Formula & Symmetry & System & Theory & Remark & Result \\
\hline
gaseous SiMeCl2 & - & name: dichloro(methyl)silicon & binary-encounter-Bethe (BEB) theory on Hartree-Fock orbitals with an ωB97M-V threshold & not checked against measurements & total electron-impact ionization cross section at 70 eV 12.0 Å²; total electron-impact ionization cross section at 100 eV 11.4 Å²; total electron-impact ionization cross section at 200 eV 8.80 Å²; total electron-impact ionization cross section at 500 eV 5.02 Å²; total electron-impact ionization cross section at 1000 eV 3.00 Å² \\
zinc-blende BAs & - & interstitial Fe atom (Fe_i), neutral charge state, spin magnetic moment 2 μ_B & r²SCAN & - & distance between Fe and its 4 nearest B neighbours 2.11 angstrom; Fe–B stretching force constant for the 4 nearest B neighbors 3.7 eV/Å²; distance between Fe and its 6 nearest As neighbours 2.48 angstrom; Fe–As stretching force constant for the 6 nearest As neighbors 4.4 eV/Å² \\
additional O atom in a-TiSi & - & in one cell, at the highest saddle of the easiest endless path, with nearby atoms Si 1.69, Ti 2.00, Ti 2.06 Å away & r²SCAN & a learned potential made the glass; no mode is imaginary here, as the unstable one also moves the host & O vibrational frequency (frozen host, lowest of three modes) 113 cm⁻¹; vibrational wavenumber of O in the frozen host (intermediate of three modes) 344 cm⁻¹; highest of the three local vibrational mode (LVM) frequencies of O in the frozen host 624 cm⁻¹ \\
reaction of NbCl5 with Si2H6 to form Nb(SiH3)Cl4 and SiH3Cl in the gas phase & - & - & ωB97X-D3(BJ) & - & length of the reacting Nb–Cl bond in the first reactant 2.30 angstrom; Mayer bond order (MBO) of the reactive Nb–Cl bond in the first reactant 1.13; Hirshfeld partial charge on the Nb atom of the first reactant 0.74 e; length of the reacting Si–Si bond in the second reactant 2.33 angstrom; second-reactant Si–Si Mayer bond order for the bond that reacts 0.95; net atomic charge of the reacting Si in reactant 2 by Hirshfeld partitioning 0.2 e \\
polar orthorhombic (Pca21) HfO2 with Ce on 6.25% of the cation sites & - & (001) film at -3% biaxial strain, one quasi-random Hf30Ce2O64 cell, uniform polarization reversal with the polar and spacer layers swapping roles & HSE06 on r2SCAN+rVV10 geometries & not checked against measurements & ferroelectric switching barrier 66.0 meV per formula unit \\
niobium at the coincidence-lattice interface of molybdenum (110) with the nitrogen-terminated (111) face of TiN & - & 0.98 nm² of interface per solute atom, surface cell ratio 14:13, relative rotation 0.8°, residual TiN strain 0.2% / -2.7% & r²SCAN & not checked against measurements; an idealized interface, with no sites tried inside the TiN; the fracture surfaces are metastable & ΔE_seg (free surface) for a solute moving from a bulk Mo substitutional site onto the Mo fracture surface, negative if bound -0.25 eV \\
HfZrO4 & No. 2 & P on the O site (P_O), ordered alloy, Wyckoff position 2i with 1 Hf, 2 Zr and 1 O neighbors at an average distance of 2.20 Å & r2SCAN with HSE06 band edges & such peaks were too low in GaN; this method missed its lab check on levels & PL peak position for radiative hole capture by the -1 charge state 2.18 eV \\
amorphous In-Zn mixed oxide with a molar In-to-Zn ratio of 5:1 & - & Zn atom (bonded to 5 O; 3.50 Å from the defect) at an O vacancy holding one H (charge +1; as H on metal; the missing O was bonded to 3 In; nearest metals In at 2.1 Å, In at 2.3 Å, In at 2.5 Å, In at 3.1 Å and In at 3.2 Å) & LAK on r2SCAN geometries & such values missed their lab check; a learned potential made the glass & C_Q(⁶⁷Zn) 32.8 MHz \\
the gas-phase dissociation Ru(dmbd)(CO)2⁺ → Ru(CO)2 + dmbd⁺ & - & dmbd: 2,3-dimethylbutadiene & ωB97M-V//ωB97X-D3(BJ) & not checked against measurements & dissociation energy D_0 4.41 eV \\
non-polar orthorhombic Hf0.5Zr0.5O2 (space group Pbcn) doped with 6.25 cat.% Sn & - & zero stress, one Hf15Zr15Sn2O64 special quasirandom structure (SQS) & r²SCAN & not checked against measurements & shortest lattice parameter of the pseudocubic cell 4.939 angstrom; intermediate edge length of the pseudocubic cell 5.225 angstrom; max(a_pc, b_pc, c_pc) 5.728 angstrom \\
amorphous In-Ga mixed oxide with a molar In-to-Ga ratio of 1:2 & - & Ga atom (bonded to 4 O; 3.30 Å from the defect) (the higher in shift of 2 such) at an O vacancy (charge +2; the missing O was bonded to 4 Ga; nearest metals Ga at 2.1 Å, Ga at 2.1 Å, Ga at 2.1 Å, Ga at 2.2 Å and Ga at 3.3 Å) & r²SCAN & not checked against measurements; a learned potential made the glass; without the cell's charged background, about 0.2 eV higher per unit of positive charge; with the core hole its sign may differ & Ga 1s binding energy shift in the initial-state approximation, relative to the Ga mean in the pristine film 0.19 eV; initial-state gallium 1s core-electron binding energy minus that of the same atom without the defect 0.04 eV \\
Mo(110) (clean surface) & - & reaction Mo(CO)6 → Mo(CO)5* + CO* at a full inhibitor layer of methanesulfonic acid (bound by MeSO3H → CH3SO3* + ½ H2; 5.9 per nm²), less one molecule per cell,, 1.54 nm² periodic slab, gas held at 10 Pa & transition-state theory on optB88-vdW//r2SCAN+rVV10 & not checked against measurements; a by-product's leaving isn't counted; an unconfirmed saddle; the product can fall back, so it assumes a further step that takes 1 s; the reference layer relaxed to a lower form; with estimated vibrations & log10 of the net rate per site in s⁻¹ at 150 °C, for this reaction in the absence of competing ones -14.8; log10 of the net rate per site in s⁻¹ at 250 °C, for this reaction in the absence of competing ones -14.9; log10 of the net rate per site in s⁻¹ at 350 °C, for this reaction in the absence of competing ones -14.9 \\